Calculations on Zr2SiGe (Pmmm) (on the lattice of Ti2SiGe) with PBE (remark: without LO-TO splitting) yield a highest Γ-point phonon frequency of 411 1/cm.
Calculations on NbSi6C7 (R3m) (+1% biaxial strain in the (0001) plane) with GFN1-xTB (tight binding) yield a near-Fermi-level density of states (DOS, window half-width ≈ 0.4 eV) of 0.235 states/eV per atom.